Simulation summary

Li<sub>2</sub>PdBr<sub>6</sub> [R-3] | DFT-LDA | computed bandgap energy: 0.9 eV
Hf<sub>3</sub>WS<sub>6</sub>Se<sub>2</sub> [C2/m] | TM | computed bandgap energy: 0.0 eV
Mg<sub>2</sub>Au<sub>2</sub>Ga [Immm], +3% (010) biaxial strain | LDA (VWN) | computed bandgap energy: 0.0 eV
Ca<sub>2</sub>SnO<sub>4</sub> [Fddd] | hybrid DFT (HSE06) | computed bandgap energy: 4.0 eV [measured: Ca2SnO4 (Pbam): band gap 5.05 eV]
Cd3Mg3Se2Te4 [Cm] | hybrid DFT (HSE06) | computed bandgap energy: 2.2 eV
AgGaS<sub>2</sub> [P3m1], under uniaxial strain of -3% in the [11-20] direction | HISS | computed bandgap energy: 2.1 eV [measured: unstrained AgGaS2 (I-42d): band gap 2.7 eV (300 K, thermal gap)]
Ir8AgAu [P2/m] | vdW-DF3-opt1 | computed bandgap energy: 0.0 eV
KGaS2 [I-42d] | SCAN0 | computed bandgap energy: 4.7 eV